Simulation summary

When one H2 molecule in amorphous As2Se3 (at one cell's bottleneck, centred 2.2 Å from the nearest atom of the undisturbed glass, closest contact H to Se 2.59 Å, at the transition state) is calculated with r²SCAN+rVV10 (remark: a learned potential made the glass; a lower path may be missing), the Bader charge of the molecule is -0.04 e, the bond length in the molecule is 0.748 Å, the largest displacement of an atom of the glass is 0.75 Å and the strain energy of the glass is 0.29 eV.
We ran r²SCAN+rVV10 on one H2O molecule in Nb2O5 (amorphous) (guest stationary in the most stable position of one cell, its centre 1.66 Å from the nearest atom of the empty glass, nearest guest–host pair H–O at 1.54 Å) (remark: a learned potential made the glass; bonds of the glass change; for the intact gas, which may also react with the glass; counted from a lower form of the glass) and found that its Bader charge of the molecule is 0.06 e, its longest bond length in the molecule is 1.017 Å, its largest displacement of an atom of the glass is 1.04 Å and its strain energy of the glass is 0.98 eV.
We ran r²SCAN+rVV10 on one triplet O2 molecule in CaMgSi2O6 (amorphous) (TS geometry at one supercell's bottleneck, centred 1.91 Å from the nearest atom of the empty host, with a closest O–Mg contact of 2.16 Å) (remark: a learned potential made the glass; bonds of the glass change; the search can miss sites where the gas takes an electron or reacts; what the saddle joins is unconfirmed; one of the path's saddles is unconfirmed, so the barrier may be too low; the top is approximate, as no saddle converged) and found that its Bader charge of the molecule is -0.21 e, its share of the free molecule's spin that stays on it is 0.91, its bond length in the molecule is 1.240 Å, its largest displacement of an atom of the glass is 0.78 Å and its strain energy of the glass is 0.66 eV.